crystal	symmetry	method	result
monoclinic Rb₃Tl₂Br₅	C2/m	r²SCAN+rVV10	effective mass of holes in the b direction 1.8 mₑ; hole mass 2° off the c-axis 7.1 mₑ; hole effective mass mh* at 2° from the (100) normal 25 mₑ
rhombohedral ZnIn₂Ga	R3m	r2SCAN	EFG Vzz (Zn) 4.53 ×10²¹ V/m²; asymmetry parameter η of the Zn EFG tensor 0.00; Zn NQCC (absolute value) 13.4 MHz; Zn NQR frequency ν_NQR (highest line) 4.01 MHz; EFG Vzz (Ga) 7.05 ×10²¹ V/m²; asymmetry parameter η of the Ga EFG tensor 0.00